Simulation summary

* β-Si3N4(0001) with 6.0 NH2 and 6.0 NH per nm², gain peak (mostly the bend of NH bonded to two Si; the 3rd highest in wavenumber of 3 such) in the infrared difference spectrum (after less before, reacting groups only, field normal to the surface, 20 cm-1 line width) of the step N-H* + SiH2I2 → N-SiH2I* + HI, 1.5 nm² cell: r2SCAN+rVV10 (remark: not checked against measurements; the product may have lower forms) IR intensity gained per cell (single-line equivalent at equal height) 9.6 km/mol
* the reaction MoCp(CO)2(NO)* + O* → Mo(cyclo[CCHCHCHCH])(CO)2(NO)* + OH* on Mo(110): RPBE//rev-vdW-DF2 (remark: this method puts whole depositions too far uphill; a ligand is bound by another atom than usual) reaction energy E_rxn, non-interacting separate adsorbates 1.50 eV
* Ga_Al in Al3Sc(111) (Al/Sc-terminated, site depth 2.5 Å): BEEF-vdW on rescaled rev-vdW-DF2 geometries (remark: the same calculation in rev-vdW-DF2 missed its lab check on pure metals) formation energy of substitutional Ga at the Al site relative to GaH3(g) − 3/2 H2(g) and Al(s) -1.43 eV, solute segregation energy (zero at the corresponding site 4.9 Å deep, negative where this site is more stable) -0.03 eV
* reaction HCOOH* → HCO* + OH* on Ru(0001) precovered with 1.9 (EtCp) per nm², 1.59 nm² cell: optB88-vdW//rev-vdW-DF2 (remark: the same calculation in rev-vdW-DF2 missed its lab check on clean surfaces' barriers; an adsorbed state may be short-lived) reverse reaction barrier with respect to separately adsorbed products 0.59 eV
* W (Im-3m), randomly placed interstitial C atoms, 12.0 per 100 lattice sites, atoms at rest, averaged over directions: r2SCAN + Kubo-Greenwood on PBEsol geometries (remark: not checked against measurements; spin-orbit coupling, which is left out, would probably raise it) ρ0 64.4 μΩ cm, residual electrical resistivity normalized by defect concentration 5.4 μΩ cm per % of sites
* one Ni atom on free-standing nanoporous graphene with a H-terminated one-ring pore (6 C atoms removed, 6 rim atoms each bonded to one H), at the transition state for passing through: r2SCAN+rVV10 structural deformation energy of the sheet 1.02 eV
* free-standing (011) slab of polar orthorhombic (Pca21) HfO2 with 8 cation layers, polar axis c, with 1 × (O added as a peroxide) on each face per 37 Å² cell: r2SCAN+rVV10 (remark: not checked against measurements; it may have no barrier to the lower form; only metastable; the k-mesh can miss a band edge) electron affinity χ of the positively poled surface, referenced to the bulk conduction band minimum 0.97 eV, bulk-referenced electron affinity (negative polarization face) 2.17 eV
* amorphous ternary oxide containing indium and gallium in a mole ratio of 2 to 1, O atom (bonded to 2 In and 1 Ga at 1.85 to 2.22 Å), defect-free, quenched sample 2: LAK on r2SCAN geometries (remark: such values missed their lab check; a learned potential made the glass) C_Q(¹⁷O) 5.35 MHz
* OH-terminated amorphous SiO2 (4.1 OH nm⁻²), reaction [C4H7O2]* + MoCl5 → Cl* + [C4H7O2]MoCl4 at a full inhibitor layer of butanoic acid (bound by nPrCOOH + OH* → C4H7O2* + H2O; 3.4 per nm²), 1.45 nm² cell: rev-vdW-DF2//r2SCAN+rVV10 (remark: not checked against measurements; one patch of a glass that a learned potential made; the separated products may be too high; the slab has a lower form) reaction energy from the separated reactants to the separated products 0.08 eV
* wurtzite GaN alloyed with Sc at 50% of the cation sites, stress-free, one quasi-random Ga24Sc24N48 cell, single domain: GGA-PBEsol (remark: not checked against measurements) piezoelectric stress coefficient e33 2.75 C m⁻², piezoelectric stress coefficient e31 -0.61 C m⁻², piezoelectric stress coefficient e15 -0.19 C m⁻², effective thin-film piezoelectric coefficient e31,f -3.09 C m⁻²
* ring-C6 adsorbed on Ir(111), ring-C6: a ring of bare carbon atoms: RPBE//rev-vdW-DF2 (remark: the same calculation in rev-vdW-DF2 missed its lab check) formation energy with CH4(g) and H2(g) as reference states 12.14 eV
* AlCl3 adsorbed on hydroxylated bixbyite Y2O3(111), with 3.1 bridging OH per nm², coverage 0.52 per nm², intact: ωB97M-V//r2SCAN+rVV10 (remark: not checked against measurements) adsorption energy with respect to 1/2 Al2Cl6(g) -3.48 eV